DFT results

C₁₂H₁₀CuN₆O₃ (space group P1̄, No. 2) / r2SCAN+rVV10 / hole effective mass along [001] 7.3 m0
W₂BiLiO₈ (space group P2/c, No. 13) / r2SCAN meta-GGA / hole eff. mass (4° from ab-plane normal) 0.40 m0 / hole effective mass at 4° from the a axis 0.82 m0 / hole effective mass along the b axis 1.1 m0
Y4N2S3 (space group C2/m) / r2SCAN meta-GGA / hole eff. mass (10° from ab-plane normal) 0.37 m0 / hole effective mass along the b axis 1.2 m0 / hole effective mass at 10° from the a axis 3.8 m0
PtCu₂Y₂Ba₃O₁₀ (space group C2/m, No. 12) / r2SCAN meta-GGA / hole effective mass at 12° from the a axis 4.7 m0 / hole effective mass along the b axis 5.2 m0 / hole eff. mass (12° from ab-plane normal) 25 m0
AgSrP (space group I4₁md, No. 109) / r2SCAN meta-GGA / ab-plane hole mass 0.43 m0 / hole effective mass along [001] 0.85 m0
LiAlBr₄ (lithium aluminum bromide) (space group I4̄, No. 82) / r2SCAN+rVV10 / ab-plane hole mass 4.6 m0 / hole effective mass along [001] 3.2 m0
MnBi₂F₈ (space group C2/m, No. 12) / r2SCAN+U / effective mass of holes in a direction inclined at 33° to [101] 4.6 m0 / effective mass of holes in a direction inclined at 16° to [101̄] 18 m0 / hole effective mass along the b axis 18 m0
NiRb₂Br₅ (space group I4mm, No. 107) / r2SCAN+U+rVV10 / ab-plane hole mass 1.1 m0 / hole effective mass along [001] 1.2 m0
TlLi₂NaI₄ (space group I4̄2m, No. 121) / r2SCAN+rVV10 / ab-plane hole mass 1.5 m0 / hole effective mass along [001] 5.3 m0
Hg₃Rb₂Te₄ (space group Pbcn, No. 60) / r2SCAN+rVV10 / hole effective mass along [001] 1.5 m0 / hole eff. mass (a direction) 2.5 m0 / hole effective mass along the b axis 2.6 m0
MnTlRbBr₄ (space group P2₁/m, No. 11) / r2SCAN+U+rVV10 / hole effective mass along the b axis 6.0 m0 / m_h* (13° from c) 14 m0 / hole effective mass at 13° from the normal to the bc plane 20 m0
Cu3(PO4)2·H2O (space group C2/c) / r2SCAN meta-GGA / hole eff. mass (a direction) 3.5 m0 / hole effective mass along the b axis 24 m0
C18H14N4 (space group P-1) / r2SCAN+rVV10 / hole effective mass at 12° from the a axis 0.95 m0 / effective mass of holes in a direction inclined at 19° to [11̄0] 4.3 m0 / hole eff. mass (17° from ab-plane normal) 14 m0
Hg₂CdO₆S (space group P1̄, No. 2) / r2SCAN meta-GGA / hole effective mass at 4° from the a axis 1.6 m0 / m_h* (3° from b*) 1.9 m0 / hole eff. mass (11° from ab-plane normal) 3.8 m0
Tb₃SmCs₄Se₈ (space group R3̄m, No. 166) / r2SCAN+rVV10 / ab-plane hole mass 0.52 m0 / hole effective mass along [001] 3.7 m0
Ta₂Hg₂F₁₁ (space group C2/c, No. 15) / r2SCAN meta-GGA / hole effective mass at 3° from the normal to the bc plane 0.098 m0
Ba₂CaP₂O₈ (space group C2/m, No. 12) / r2SCAN meta-GGA / m_h* (3° from c) 3.7 m0 / hole effective mass at 3° from the normal to the bc plane 8.6 m0 / hole effective mass along the b axis 8.8 m0
PaBr₃ (space group P1̄, No. 2) / r2SCAN+rVV10 / hole eff. mass (a direction) 1.4 m0
Sm3CuSnS7 (space group P63) / r2SCAN meta-GGA / ab-plane hole mass 1.0 m0 / hole effective mass along [001] 2.9 m0
TiPtO₄ (space group I4₁md, No. 109) / r2SCAN meta-GGA / ab-plane hole mass 1.6 m0 / hole effective mass along [001] 1.5 m0
Cd2UF8 (space group I-42m) / r2SCAN+U / ab-plane hole mass 34 m0 / hole effective mass along [001] 46 m0
NaPuO₅As (space group C2/c, No. 15) / r2SCAN meta-GGA / hole effective mass along [001] 1.9 m0
PdLiGeO₄ (space group Imma, No. 74) / r2SCAN meta-GGA / hole effective mass along the b axis 3.7 m0 / hole eff. mass (a direction) 4.6 m0 / hole effective mass along [001] 9.9 m0
Ta₄K₂O₁₁ (space group R3̄c, No. 167) / r2SCAN meta-GGA / ab-plane hole mass 2.3 m0 / hole effective mass along [001] 5.1 m0
MgAg₂SiSe₄ (space group I4̄2m, No. 121) / r2SCAN+rVV10 / ab-plane hole mass 0.77 m0 / hole effective mass along [001] 5.2 m0
Ru₃Zr₂Sb₂ (space group R3m, No. 160) / r2SCAN meta-GGA / ab-plane hole mass 0.42 m0 / hole effective mass along [001] 0.48 m0
In₂SrSi₂O₈ (space group P2₁/c, No. 14) / r2SCAN meta-GGA / hole effective mass along [001] 2.1 m0 / hole effective mass along the b axis 27 m0
SrB₄O₆F₂ (space group P1̄, No. 2) / r2SCAN meta-GGA / hole effective mass at 5° from the b axis 9.2 m0 / hole effective mass at 5° from the normal to the bc plane 22 m0
NaSrBr2Cl (space group Cmcm) / r2SCAN+rVV10 / hole effective mass along [001] 1.0 m0 / hole effective mass along the b axis 3.4 m0 / hole eff. mass (a direction) 5.2 m0
CdTlLiO₃ (space group P2₁/m, No. 11) / r2SCAN meta-GGA / effective mass of holes in a direction inclined at 15° to [101] 1.1 m0 / hole effective mass along the b axis 1.9 m0 / effective hole mass m_h parallel to [101̄] 2.6 m0
OsAg₃Li₂O₆ (space group C2/m, No. 12) / r2SCAN meta-GGA / m_h* (8° from c) 0.53 m0 / hole effective mass at 8° from the normal to the bc plane 7.3 m0 / hole effective mass along the b axis 13 m0
NbLiRb₂S₄ (space group P1̄, No. 2) / r2SCAN+rVV10 / hole effective mass at 10° from the normal to the bc plane 1.2 m0 / hole effective mass at 7° from the b axis 2.4 m0 / hole eff. mass (6° from ab-plane normal) 8.7 m0